Q: What does HSE06 on r2SCAN geometries give for a Zn atom (bonded to 4 O; 2.43 Å from the defect) at an O vacancy with one H 2.6 Å away (charge -1; as H on metal; the missing O was bonded to 1 Ga and 2 Zn; the metals nearest to the vacant site are Zn at 1.4 Å, Zn at 1.5 Å, Zn at 1.8 Å, Ga at 2.5 Å and Zn at 2.9 Å) in amorphous gallium zinc oxide with an atomic Ga:Zn ratio of 1:5 (remark: such values missed their lab check; a learned potential made the glass; it may ionize in a larger cell; metals trap two of the electrons, and in HSE06 such forms are almost never as stable as charge +1; the sign means little, as η is near 1)?
A: The ⁶⁷Zn quadrupolar coupling constant C_Q is -18.3 MHz.